Task: estimate the r2SCAN meta-GGA result for neutral Li at an interstitial site (Li_i) in 4H-Ge (32-atom supercell, elemental reference states) (remark: doubtful).
Answer: defect formation energy 0.1 eV

Task: estimate the DFT (PBEsol) result for a Sc substitutional on La (ScLa) (site 2 of 2) in La3Al11 (C2/m) (sublattice concentration 1/6).
Answer: energy of substitution 0.9 eV

Q: What does r2SCAN meta-GGA give for Cs3CdPb2F9 (P-3m1)?
A: The directionally averaged hole effective mass (harmonic mean) is 1.202 mₑ and the mixing enthalpy with respect to Pm-3m CsPbF3 and Pm-3m CsCdF3 is -3.052 meV per atom.

Task: estimate the DFT (PBEsol) result for the (010) surface plane of Pt2AuAg (C2/m) (5.6 Å thin film).
Answer: density of states N(E) averaged over approximately EF ± 0.2 eV 0.857 states/eV per atom